DFT results

Pd5Au2Bi in I4/mmm, No. 139 by r2SCAN meta-GGA -> interband contribution to ε_2 at 3 eV 11, interband contribution to ε_2 at 5 eV 6.4